Calculated properties

GGA-PBE run on Ag5 Ni1 Sn2 in #59 finished: mean density of states in a window of roughly ±0.4 eV centred on EF = 0.392 states/eV per atom
GGA-PBE run on O8 W3 in #65, -1.5% biaxial strain in the (001) plane finished: mean density of states in a window of roughly ±0.4 eV centred on EF = 0.306 states/eV per atom, elastic strain energy = 12.30 meV per atom, average in-plane stress (σxx + σyy)/2 (tensile > 0) = -11.41 GPa
revPBE run on Pb8C7Ge in P3m1 finished: mean density of states in a window of roughly ±0.4 eV centred on EF = 0.190 states/eV per atom
rVV10 run on Co4 Ge1 Si1 in #26, no spin finished: mean density of states in a window of roughly ±0.4 eV centred on EF = 1.060 states/eV per atom
GGA-PBEsol run on Pb11Bi in Pmm2 (remark: doubtful) finished: mean density of states in a window of roughly ±0.4 eV centred on EF = 0.464 states/eV per atom
PBE+D3(BJ) run on Nb1 S3 Te1 W1 in #187, -2.4% uniaxial strain along [11-20], other dimensions held finished: mean density of states in a window of roughly ±0.4 eV centred on EF = 0.370 states/eV per atom, elastic strain energy = 6.736 meV per atom, σ_uniaxial (tensile > 0) = -4.639 GPa
r²SCAN+D4 run on Ga4 Na9 in #63, -4.5% biaxial strain in the (001) plane, other dimensions held finished: mean density of states in a window of roughly ±0.4 eV centred on EF = 0.408 states/eV per atom
LAK run on Mg4VN4 in P-43m, spins ferromagnetic finished: mean density of states in a window of roughly ±0.4 eV centred on EF = 0.253 states/eV per atom, spin polarisation near the Fermi level = 100 %, highest spin moment of any atom = 1.199 Bohr magnetons
r²SCAN+rVV10 run on Fe1 Zn13 in #12 finished: mean density of states in a window of roughly ±0.4 eV centred on EF = 0.285 states/eV per atom
DFT-LDA run on N6 Nb4 V1 Zr1 in #156, at 4 GPa finished: mean density of states in a window of roughly ±0.4 eV centred on EF = 0.531 states/eV per atom
DFT-LDA run on Al8 Cu4 Lu1 in #139 finished: mean density of states in a window of roughly ±0.4 eV centred on EF = 0.267 states/eV per atom
DFT-LDA run on Ge5 Sn3 in #6, at 2 GPa finished: mean density of states in a window of roughly ±0.4 eV centred on EF = 0.085 states/eV per atom